formula & symmetry & system & functional & result \\
\hline
Cu2CdSiSeTe3 & Cm & -3% uniaxial strain parallel to [100] & evGW0@r2SCAN & theoretical minimum direct band gap 0.992 eV \\
ZnN2F2 & C2/m & at p = 1 GPa & r2SCANh & theoretical minimum direct band gap 6.726 eV \\
Li3LaBi2 & P-3m1 & - & HSE06 & theoretical minimum direct band gap 1.062 eV \\
AgHS & Aem2 & +1.5% biaxial strain in (100), no Poisson relaxation & GW (G₀W₀@PBEsol) & theoretical minimum direct band gap 3.727 eV \\
ordered LiMg0.5Zn0.5N & R3m & - & BEEF-vdW & theoretical minimum direct band gap 1.342 eV \\
SrBi2Sc2O7 & R32 & - & DD-r2SCANH & theoretical minimum direct band gap 6.125 eV \\
ordered Ba0.5Sr0.25Ca0.25O & P2/m & - & revTPSS & theoretical minimum direct band gap 2.352 eV \\
Be2CuAlTe4 & I-42m & - & LDA & theoretical minimum direct band gap 1.556 eV \\
Li2SrSiO4 & I-42m & - & HSE06 & theoretical minimum direct band gap 7.411 eV \\
tetragonal BaO2 & I4/mmm & +1.5% uniaxial strain along [001], other dimensions held & r2SCAN+D3(BJ)-ATM & theoretical minimum direct band gap 2.752 eV \\
RbMg4P2As & P4/mmm & +3.6% uniaxial strain parallel to [100] & HSE06 & theoretical minimum direct band gap 2.033 eV; strain energy 8.509 meV per atom; uniaxial stress (tension positive) 2.971 GPa \\
ordered Zn2SbI0.5Br0.5 & I-4 & - & SCAN & theoretical minimum direct band gap 1.273 eV \\